{"formula": "out-diffusion of sulfur at the (111) face of rhodium", "case": "initial state: most stable subsurface site down to 2.15 Å, final state: most stable surface site, 1.8 S atoms nm⁻²", "xc": "BEEF-vdW + harmonic transition-state theory on rescaled rev-vdW-DF2 geometries and vibrations", "remark": "not checked against measurements; a host atom moved far off its site; the saddle leads to a state with a displaced host atom", "log10 of the rate coefficient in 1/s at 200 °C": 10.9, "log10 of the rate coefficient in 1/s at 300 °C": 11.3, "log10 of the rate coefficient in 1/s at 400 °C": 11.5}
{"formula": "amorphous In2O3", "case": "In atom (bonded to 6 O; 2.81 Å from the defect) at an O vacancy (charge +2; the missing O was bonded to 4 In; nearest metals In at 1.9 Å, In at 2.3 Å, In at 2.6 Å, In at 2.8 Å and In at 3.0 Å)", "xc": "LAK on r2SCAN geometries", "remark": "such values missed their lab check, which had only other elements; a learned potential made the glass", "nuclear quadrupole interaction constant C_Q(¹¹⁵In) [MHz]": -192}